Calculated properties

Compound; Symmetry; Method; Result
Y2Zr24O51; Pmm2, No. 25; HSE06 hybrid DFT; calculated band gap with spin-orbit coupling 3.96 eV
BaTeO3; P2_1/m, No. 11; r2SCAN meta-GGA; "electron density of states mass 4.4 m_e; effective density of conduction states at 300 K 2.3e+20 per cm³; distance to the next conduction band 1.00 eV; hole mass 1.6 m_e; hole density of states mass 5.3 m_e; effective density of valence states at 300 K 3.1e+20 per cm³"
La2ScPd3Al4; P-4m2, No. 115; r2SCAN meta-GGA; "width of hyperbolic range 0.00 eV; mean interband ε2 from 800 to 2500 nm 41"
BaNd2ZnO5; I4/mcm, No. 140; r2SCAN meta-GGA; "electrons per atom (filled shells, O 2p) 5.1; band centre from the valence band top (filled shells, O 2p) -1.81 eV"
YCoGa4; Cmcm, No. 63; r2SCAN meta-GGA; "mean Bader basin volume (Y) 15.4 Å³; mean Bader basin volume (Co) 14.4 Å³; mean Bader basin volume (Ga) 17.6 Å³"
SrBiVO5; P-1, No. 2; r2SCAN meta-GGA; "bulk over shear modulus 1.55; longitudinal sound speed 3.71 km/s; transverse sound speed 2.18 km/s; mean sound speed 2.42 km/s; Debye temperature 287 K; minimum lattice thermal conductivity 0.71 W/(m K)"
K3Pu2TiS6; C2/m, No. 12; r2SCAN meta-GGA; mean electron effective mass 1.20 electron masses
Nb2PdGa; P4/mmm; r2SCAN meta-GGA; "interband ε2 (0.5 eV) 93; interband ε2 (0.75 eV) 59; interband ε2 (1 eV) 42; interband ε2 (1.25 eV) 33; interband ε2 (1.5 eV) 26; interband ε2 (2 eV) 18"
Na3Bi; Fm-3m, No. 225; r2SCAN+rVV10 shifted to the HSE06 gap; "direct absorption at 589 nm 33 per μm; efficiency of an ideal solar cell 0.5 μm thick by direct absorption 0.9 %"
K3NaS2; Ibam, No. 72; r2SCAN+rVV10; "electron density of states mass 0.34 m_e; effective density of conduction states at 300 K 5e+18 per cm³; distance to the next conduction band 1.45 eV; hole mass 11 m_e; hole density of states mass 9.3 m_e; effective density of valence states at 300 K 7.1e+20 per cm³"
CH5FO4PSc; P212121; r2SCAN+rVV10; "hole mass (along c) 3.5 m_e; hole mass (along a) 7.2 m_e; hole mass (along b) 7.3 m_e"
Mn2VSe4; C2/m; r2SCAN meta-GGA; "shear modulus 29.9 GPa; Young's modulus 78.1 GPa; Poisson ratio 0.31; density 5.54 g/cm³; hydrostatic bulk modulus 67.6 GPa; universal anisotropy index 0.42"